DFT results

[LDA] BaAuGe3 in #107: density of states within about 0.2 eV of the Fermi level = 0.239 states/eV per atom
[r²SCAN-L] Sc2TiS4 in #65, same cell size and shape as Sc2HfS4: density of states within about 0.2 eV of the Fermi level = 0.495 states/eV per atom, spin polarisation near the Fermi level = 49.54 %, largest spin moment on one atom = 0.846 μB